AlN, (Ge_Al + Sc_Al) complex, charge 0, spin 1/2, about C1 symmetry, nucleus: N with 2 Al at 1.84 to 1.86 Å, 1 Ge at 1.89 Å and 1 Sc at 2.08 Å, 1.89 Å from the atom with the most spin
functional: HSE06
remark: this charge is never the stable one
¹⁴N Fermi contact hyperfine constant: 35.8 MHz
axial part b of the ¹⁴N hyperfine interaction (A∥ = a_iso + 2b): 5.14 MHz
spin density integrated over the atom's Voronoi cell: 0.107 electrons
s-orbital spin population in the atom's PAW sphere: 0.012 electrons
integrated p spin density inside the atomic PAW sphere: 0.062 electrons

hexagonal BN, (N_B + H_i) complex, at the measured lattice, charge 0, spin 1/2, about Cs symmetry, nucleus: N with 1 H at 1.00 Å and 2 B at 1.42 Å, 2.41 Å from the atom with the most spin
functional: PBEsol on HSE06 geometries
¹⁴N Fermi contact hyperfine constant: 1.19 MHz
axial part b of the ¹⁴N hyperfine interaction (A∥ = a_iso + 2b): 1.72 MHz
spin density integrated over the atom's Voronoi cell: 0.025 electrons

wurtzite GaN (P63mc), F on N's site next to Mn on Ga's site, charge -1, spin 5/2, about C1 symmetry, nucleus: N with 3 Ga at 1.89 to 1.92 Å and 1 Mn at 2.09 Å, 2.09 Å from the atom with the most spin
functional: r2SCAN on HSE06 geometries
remark: in a test radical the isotropic part was over 25% off the all-electron value
¹⁴N Fermi contact hyperfine constant: 2.94 MHz
axial part b of the ¹⁴N hyperfine interaction (A∥ = a_iso + 2b): 0.48 MHz

β-Si3N4 (P63/m), (P_Si + Ti_Si) complex, charge 0, spin 1/2, about C1 symmetry, nucleus: N with 3 Si at 1.74 to 1.76 Å, 3.16 Å from the atom with the most spin
functional: DD-PBE0 on HSE06 geometries
¹⁴N Fermi contact hyperfine constant: 5.25 MHz
axial part b of the ¹⁴N hyperfine interaction (A∥ = a_iso + 2b): 0.57 MHz
e²Qq/h (¹⁴N): -2.37 MHz
spin density integrated over the atom's Voronoi cell: 0.015 electrons